DFT results

At the DFT-r2SCAN level, the (001) surface of YPd4Cu6Au2 (Immm) shows a surface energy of 1.36 J/m2.
At the r2SCAN+rVV10 level, Nb₃S₃Se (P2₁/m) shows a net magnetic moment of 0.00 μB/atom.